DFT results

Within rev-vdW-DF2, CH3C(C)CH3(ads) → CH3C(C)CH2(ads) + H(ads) on the W(110) surface (remark: not checked against measurements) is found to have a reaction energy (each species adsorbed separately) of -0.70 eV.
An O atom (bonded to 2 Ga and 2 Zn; 3.14 Å from the defect) at an O vacancy (charge 0; the missing O was bonded to 2 Ga and 1 Zn; nearest metals Ga at 1.5 Å, Ga at 1.6 Å, Zn at 2.0 Å, Zn at 2.7 Å and Zn at 3.6 Å) in amorphous Ga-Zn mixed oxide with a molar Ga-to-Zn ratio of 1:2 was studied in HSE06 on r2SCAN geometries (remark: such values missed their lab check; a learned potential made the glass; the sign means little, as η is near 1), where its quadrupole coupling C_Q of ¹⁷O equals -1.65 MHz.
Within transition-state theory on r2SCAN+rVV10, bis(ethylcyclopentadienyl)ruthenium adsorbed on a full inhibitor layer of ethanethiol (bound by EtSH → C2H5S* + ½ H2; 6.3 per nm²), less one molecule per cell, on clean ruthenium (0001) surface (1.57 nm² cell, gas at 10 Pa) (remark: not checked against measurements; with estimated vibrations) is found to have a log10 of the equilibrium fractional coverage by the intact molecule, ignoring reactions (250 °C) of -8.9.
Within LAK on r2SCAN geometries, an O atom (neighbours Ga at 1.84 Å (which has 4 O), In at 2.10 Å (4 O), In at 2.15 Å (6 O); 2.65 Å from the defect) at an O vacancy (charge 0; the missing O was bonded to 1 In, 1 Ga and 2 Zn; nearest metals Zn at 2.1 Å, Ga at 2.2 Å, In at 2.3 Å, Zn at 2.4 Å and Zn at 3.0 Å) in low-density amorphous structure of InGaZnO4 at 4.75 grams per cubic centimetre (remark: such values missed their lab check; a learned potential made the glass) is found to have a quadrupole coupling C_Q of ¹⁷O of 4.62 MHz and a field-gradient asymmetry η of 0.34.
the reaction Ti(N(CH3)2)3Cp(g) + 2 SiH2I2(g) → TiSi2(s) + CpH(g) + 3 CH3NCH2(g) + H2(g) + 4 HI(g) was studied in RPBE//rev-vdW-DF2 (remark: this method missed its lab check, putting depositions too far uphill), where its electronic reaction energy equals 5.52 eV, its reaction free energy with each gas at 1 bar (200 °C) equals 0.88 eV, its reaction free energy with each gas at 1 bar (300 °C) equals 0.04 eV and its reaction free energy with each gas at 1 bar (400 °C) equals -0.79 eV.
Within r2SCAN, the vacancy–N complex (V_O–N_O) in hexagonal La2O3 (charge +1, on the O site with 4 La at 2.37 to 2.45 Å and the O site with 6 La at 2.73 Å, atom: N with 6 La at 2.51 to 2.98 Å and 2 O at 3.16 Å, part of the defect) is found to have a Bader charge of N (ground state) of -1.81 e.
Within HSE06 ΔSCF, a Si atom (bonded to 1 O at 1.65 Å, 1 Cl at 2.08 Å and 2 Si at 2.29 to 2.31 Å; bonded to the added Cl; 0.8 Å into the Si from the Si/SiO2 interface at the channel's upper face) at a Si dangling bond (backed by two Si and one O) with added Cl (charge 0; 0.2 Å into the Si from the Si/SiO2 interface at the channel's upper face) in a stack of HfO2 on Si(001) with an interfacial SiO2 layer (remark: atoms' shifts narrowly missed their lab check; one small model of the interface; the frozen core made Si's shifts 12% too large in test molecules) is found to have a core-level Si 2p binding-energy shift (relative to the mean line inside the Si without the defect) of 1.69 eV.
Within r2SCAN on r2SCAN+rVV10 geometries, a surface N atom (bonded to 2 H and Si, and to Hf of the adsorbate; 0.1 Å above the adsorbate-free surface's top heavy atom) beside intact adsorbed HfBr4 on amorphous Si3N4 with 4.3 NH2 and 4.3 NH per nm² (coverage 0.86 per nm²) (remark: one small patch, and a learned potential made the glass; the surface is metastable, as it has a lower form; at best metastable, as a reacted form is lower) is found to have a Bader charge of N (ground state) of -1.66 e and a Bader charge of N (with the core hole, counting its charge) of -1.46 e.
Within HSE06 on r2SCAN geometries, an In atom (bonded to 6 O at 2.11 to 2.32 Å) in amorphous In-Ga mixed oxide with a molar In-to-Ga ratio of 3:1 (defect-free, quenched sample 4) (remark: such values missed their lab check, which had only other elements; a learned potential made the glass) is found to have a quadrupole coupling C_Q of ¹¹⁵In of 120 MHz.
Within LDA, Zn/Ti co-substituted wurtzite AlN with cation-site fractions of 4.17% Zn and 4.17% Ti (stress-free, one quasi-random Al44Zn2Ti2N48 cell) is found to have a static permittivity perpendicular to c (at fixed strain) of 8.54 and a static permittivity along c (at fixed strain) of 10.35.
Within r2SCAN+rVV10, monoclinic HfO2, space group P21/c, doped with gadolinium (6.25% of cation sites) and containing 1.56% compensating oxygen vacancies (clamped to the polar phase's (111) plane at +1% biaxial strain, in its own lowest orientation, one quasi-random Hf30Gd2O63 cell) (remark: not checked against measurements; the monoclinic phase is strongly distorted) is found to have a shortest edge of the pseudocubic cell of 5.091 Å, a middle edge of the pseudocubic cell of 5.193 Å and a longest edge of the pseudocubic cell of 5.411 Å.
Within r2SCAN+rVV10, one H2O molecule in HfO2 (amorphous) (at one cell's lowest site, centred 2.21 Å from the nearest atom of the undisturbed glass, closest contact H to O 1.47 Å, at rest) (remark: a learned potential made the glass; bonds of the glass change; for the intact gas, which may also react with the glass) is found to have a Bader charge of the molecule of -0.04 e, a longest bond length in the molecule of 1.031 Å, a largest displacement of an atom of the glass of 0.64 Å and a strain energy of the glass of 0.70 eV.